Calculated properties

Formula; Symmetry; System; Functional; Result
rhombohedral Mn3PtSi4; R3, rhombohedral; double counting: fixed, bands: r2scan, kelvin: 600; r2SCAN+DMFT at 600 K with a fixed double counting; relative DMFT spectral weight of the magnetic ions at the poorer gap edge (taken as 0 for no gap or a gap set by a wide band) 0.00 %
filled skutterudite Fe4KSb12; -; -; r2SCAN meta-GGA; "shear modulus 53 GPa; Young modulus 125 GPa"
tetragonal NbO4W; I41md, tetragonal; (100) facet; r2SCAN meta-GGA; γ_surf 1.42 J/m^2
Cs2Au2Hg; I4/mmm; (001) surface; r2SCAN meta-GGA; γ_surf 0.09 J/m^2